Computed values

Task: estimate the RPBE ΔSCF on r²SCAN+rVV10 geometries result for a surface W atom (bonded to 10 W, and to S of the adsorbate; level with the adsorbate-free surface's top heavy atom; one of 2 alike) beside reacted MeSH (split into CH3S (on W) and H (on W)) on pristine W(110) (surface concentration Γ = 0.88 nm⁻²) (remark: its lab check passed, but had no case like this; other products may be lower).
Answer: binding energy E$_{b}$ of the tungsten 4f7/2 level with respect to the Fermi energy after calibration to one experimental line 31.18 eV and W 4f7/2 binding energy shift relative to the substrate peak -0.21 eV